Computed values

HSE06 run on K2In2Al3F13 in P2/m finished: calculated bandgap energy = 4.3 eV